{"formula": "Ca3Mg7Pd4", "sg": "C2/m", "xc": "r2SCAN", "N_3d(EF) of Ca in states/(eV·Ca atom)": 0.47, "N_4d(EF) of Pd in states/(eV·Pd atom)": 0.10}
{"formula": "V2GaC MAX phase", "xc": "r2SCAN", "N_3d(EF) of V in states/(eV·V atom)": 1.04, "N_4s(EF) of Ga in states/(eV·Ga atom)": 0.002, "N_4p(EF) of Ga in states/(eV·Ga atom)": 0.13, "N_2p(EF) of C in states/(eV·C atom)": 0.046}
{"formula": "La5PtSb2", "sg": "Pbam", "xc": "r2SCAN+rVV10", "N_5d(EF) of La in states/(eV·La atom)": 0.86, "N_4f(EF) of La in states/(eV·La atom)": 0.086, "N_5d(EF) of Pt in states/(eV·Pt atom)": 0.11, "N_5s(EF) of Sb in states/(eV·Sb atom)": 0.007, "N_5p(EF) of Sb in states/(eV·Sb atom)": 0.096}
{"formula": "LaPdGa5", "sg": "P4/mmm", "xc": "r2SCAN", "N_5d(EF) of La in states/(eV·La atom)": 0.44, "N_4f(EF) of La in states/(eV·La atom)": 0.18, "N_4d(EF) of Pd in states/(eV·Pd atom)": 0.20, "N_4s(EF) of Ga in states/(eV·Ga atom)": 0.079, "N_4p(EF) of Ga in states/(eV·Ga atom)": 0.31}
{"formula": "LaMg3Ni", "sg": "P21/m", "xc": "r2SCAN", "N_5d(EF) of La in states/(eV·La atom)": 0.85, "N_4f(EF) of La in states/(eV·La atom)": 0.095, "N_3d(EF) of Ni in states/(eV·Ni atom)": 0.32}
{"formula": "TiW5", "sg": "Cmmm", "xc": "r2SCAN", "N_3d(EF) of Ti in states/(eV·Ti atom)": 0.55, "N_5d(EF) of W in states/(eV·W atom)": 0.30}
{"formula": "Sr2LaZn3", "sg": "Cmmm", "xc": "r2SCAN", "N_4d(EF) of Sr in states/(eV·Sr atom)": 0.62, "N_5d(EF) of La in states/(eV·La atom)": 1.20, "N_4f(EF) of La in states/(eV·La atom)": 0.16, "N_3d(EF) of Zn in states/(eV·Zn atom)": 0.007}
{"formula": "La7Sn", "sg": "Fm-3m", "xc": "r2SCAN", "N_5d(EF) of La in states/(eV·La atom)": 1.08, "N_4f(EF) of La in states/(eV·La atom)": 0.12, "N_5s(EF) of Sn in states/(eV·Sn atom)": 0.014, "N_5p(EF) of Sn in states/(eV·Sn atom)": 0.55}
{"formula": "TiSeS", "sg": "P2/m", "xc": "r2SCAN+rVV10", "N_3d(EF) of Ti in states/(eV·Ti atom)": 0.18, "N_4p(EF) of Se in states/(eV·Se atom)": 0.066, "N_3p(EF) of S in states/(eV·S atom)": 0.034}
{"formula": "CaRuIn4", "sg": "Cmcm", "xc": "r2SCAN", "N_3d(EF) of Ca in states/(eV·Ca atom)": 0.50, "N_4d(EF) of Ru in states/(eV·Ru atom)": 1.19, "N_5s(EF) of In in states/(eV·In atom)": 0.056, "N_5p(EF) of In in states/(eV·In atom)": 0.44}
{"formula": "Y6SbAs2S3", "sg": "C2/m", "xc": "r2SCAN", "N_4d(EF) of Y in states/(eV·Y atom)": 0.53, "N_5s(EF) of Sb in states/(eV·Sb atom)": 0.004, "N_5p(EF) of Sb in states/(eV·Sb atom)": 0.13, "N_4s(EF) of As in states/(eV·As atom)": 0.003, "N_4p(EF) of As in states/(eV·As atom)": 0.079, "N_3p(EF) of S in states/(eV·S atom)": 0.062}
{"formula": "Sr4Pd2Pt", "sg": "R-3m", "xc": "r2SCAN", "N_4d(EF) of Sr in states/(eV·Sr atom)": 0.42, "N_4d(EF) of Pd in states/(eV·Pd atom)": 0.090, "N_5d(EF) of Pt in states/(eV·Pt atom)": 0.12}
{"formula": "ZrZn8", "sg": "I4/mmm", "xc": "r2SCAN", "N_4d(EF) of Zr in states/(eV·Zr atom)": 1.01, "N_3d(EF) of Zn in states/(eV·Zn atom)": 0.009}
{"formula": "CuAuAl", "sg": "C2/m", "xc": "r2SCAN", "N_3d(EF) of Cu in states/(eV·Cu atom)": 0.097, "N_5d(EF) of Au in states/(eV·Au atom)": 0.072, "N_3p(EF) of Al in states/(eV·Al atom)": 0.33}
{"formula": "Pt2Zn", "sg": "Pnma", "xc": "r2SCAN", "N_5d(EF) of Pt in states/(eV·Pt atom)": 0.57, "N_3d(EF) of Zn in states/(eV·Zn atom)": 0.009}
{"formula": "Ni3Pt2Zn4", "sg": "C2/m", "xc": "r2SCAN", "N_3d(EF) of Ni in states/(eV·Ni atom)": 0.76, "N_5d(EF) of Pt in states/(eV·Pt atom)": 0.30, "N_3d(EF) of Zn in states/(eV·Zn atom)": 0.011}